{"compound": "La2PdZn4Al3", "space_group": "P-4m2", "method": "r²SCAN", "DOS at the Fermi level [per eV per atom]": 0.42}
{"compound": "δ-NbNi3", "method": "r²SCAN", "DOS at the Fermi level [per eV per atom]": 0.63}
{"compound": "YBi2", "space_group": "I4/mcm", "method": "r2SCAN+rVV10", "DOS at the Fermi level [per eV per atom]": 0.39}
{"compound": "LiV3Cl8", "space_group": "R-3m", "method": "r2SCAN+U+rVV10", "DOS at the Fermi level [per eV per atom]": 0.27}